Formula & System & Functional & Remark & Result \\
\hline
surface reaction Rh(CH$_2$CHCH$_2$)$_2$* + O* ⟶ Rh(CH$_2$CHCH$_2$)* + CH$_2$CH(CH$_2$)O* on the Rh(100) slab & - & optB88-vdW//rev-vdW-DF2 & the same calculation in rev-vdW-DF2 missed its lab check; only an estimate, as no saddle converged & activation energy E$_a$ (reference: reactants adsorbed separately) 1.05 eV \\
the reaction HCOOH* + Br* → HCOO* + HBr* on W(110) & - & r2SCAN+rVV10//rev-vdW-DF2 & the same calculation in rev-vdW-DF2 missed its lab check & activation energy E$_a$ (reference: reactants adsorbed separately) 1.59 eV \\
reaction NH3* + F* → NH2* + HF* on Ru(0001) precovered with 13.8 O per nm² & surface cell area 1.02 nm² & rev-vdW-DF2 & this method missed its lab check on clean surfaces' barriers; the layer rearranges into a higher form than its reference, and a lower one may exist & activation energy E$_a$ (reference: reactants adsorbed separately) 0.45 eV; reverse reaction barrier with respect to separately adsorbed products 0.74 eV; transition-state energy relative to that on the clean surface, both referenced to the gas phase 1.68 eV \\
reaction Hf(MeCp)N* + H* → HfN* + MeCpH* on Hf/N-terminated HfN(100) & MeCpH: 1-methylcyclopentadiene & r2SCAN+rVV10//rev-vdW-DF2 & the same calculation in rev-vdW-DF2 missed its lab check; close to its periodic image, so may depend on the cell's size; the path's real top is probably higher; only an estimate, as no saddle converged & activation energy E$_a$ (reference: reactants adsorbed separately) 2.13 eV \\
reaction Zr(Cp)* + H* → Zr* + CpH* on Al-terminated D023-ZrAl3(110) & - & rev-vdW-DF2 & this method missed its lab check; a lower minimum lies just before the saddle; only an estimate, as no saddle converged & activation energy E$_a$ (reference: reactants adsorbed separately) 3.54 eV \\
the reaction Al(CH3CH(CH2)CH3)3* + RuCl4* → Al(CH3CH(CH2)CH3)3Cl* + RuCl3* on Al/Ru-terminated RuAl(110) & - & RPBE//rev-vdW-DF2 & only an estimate, as no saddle converged; further bonds break past the saddle & activation energy E$_a$ (reference: reactants adsorbed separately) 1.64 eV \\
the reaction acac* + H2O* → Hacac* + OH* on Cu(111) & Hacac: acetylacetone (enol), acac: acetylacetonate & optB88-vdW//rev-vdW-DF2 & the same calculation in rev-vdW-DF2 missed its lab check; a lower minimum lies just before the saddle & activation energy E$_a$ (reference: reactants adsorbed separately) 0.06 eV \\
TiCl$_4$* + SiI$_3$* → TiCl$_3$* + SiClI$_3$* over Si/Ti-terminated C54 TiSi$_2$(131), with the axes ordered a < b < c & - & RPBE//rev-vdW-DF2 & the saddle has no imaginary mode on a rigid slab; close to its periodic image, so may depend on the cell's size; a much lower path may exist; a reactant or product has no intact minimum; further bonds break past the saddle & activation energy E$_a$ (reference: reactants adsorbed separately) 1.93 eV \\
Cl* + NH$_3$* → HCl* + NH$_2$* on Si-terminated Mo$_5$Si$_3$(110) & - & rev-vdW-DF2 & this method missed its lab check & activation energy E$_a$ (reference: reactants adsorbed separately) 1.56 eV \\
reaction HfI4* + Si* → HfI3* + SiI* on Si-terminated HfSi(210) (axes b < c < a) & - & optB88-vdW//rev-vdW-DF2 & the same calculation in rev-vdW-DF2 missed its lab check & activation energy E$_a$ (reference: reactants adsorbed separately) 0.54 eV \\
reaction NiCp2* + H* → Ni(Cp)* + CpH* on Ni/Si-terminated NiSi(111) precovered with 2.6 H per nm² & surface cell area 1.54 nm² & optB88-vdW//rev-vdW-DF2 & the same calculation in rev-vdW-DF2 missed its lab check on clean surfaces' barriers; the layer rearranges into a higher form than its reference, and a lower one may exist; the path may rise further; the barrier may be too low, as DFT didn't follow the whole path; only an estimate, as no saddle converged & activation energy E$_a$ (reference: reactants adsorbed separately) 1.00 eV \\
MoOCl$_4$* + H* → MoOCl$_3$* + HCl* on Mo/Si-terminated tetragonal MoSi$_2$(110) & - & RPBE//rev-vdW-DF2 & - & activation energy E$_a$ (reference: reactants adsorbed separately) 1.12 eV \\
surface step Al(CH$_3$CH(CH$_2$)CH$_3$)2* + CuCl* → Al(CH$_3$CH(CH$_2$)CH$_3$)2Cl* + Cu* at θ-CuAl$_2$ (101), Al/Cu termination & - & r2SCAN+rVV10//rev-vdW-DF2 & the same calculation in rev-vdW-DF2 missed its lab check; the saddle is only one stage's, and another may be higher; DFT didn't follow the whole path & activation energy E$_a$ (reference: reactants adsorbed separately) 0.06 eV \\
reaction of adsorbed cyclo[CCCH$_2$CH$_2$CCCH$_2$CH$_2$] with adsorbed O to adsorbed cyclo[CCCH$_2$CH$_2$CCCH$_2$CH] and OH on Ir(100) & - & optB88-vdW//rev-vdW-DF2 & the same calculation in rev-vdW-DF2 missed its lab check & activation energy E$_a$ (reference: reactants adsorbed separately) 1.11 eV \\
H* + Ni(CH$_3$)Cl* → CH$_4$* + NiCl* on Al-terminated Ni$_2$Al$_3$(10$\bar{1}$1) & - & rev-vdW-DF2 & this method missed its lab check; the saddle is only one stage's, and another may be higher; DFT didn't follow the whole path & activation energy E$_a$ (reference: reactants adsorbed separately) 1.13 eV \\
the reaction ZrI4* + SiCl3* → ZrI3* + SiCl3I* on Si-terminated ZrSi2(021) (axes c < a < b) & - & rev-vdW-DF2 & this method missed its lab check; only an estimate, as no saddle converged & activation energy E$_a$ (reference: reactants adsorbed separately) 0.88 eV \\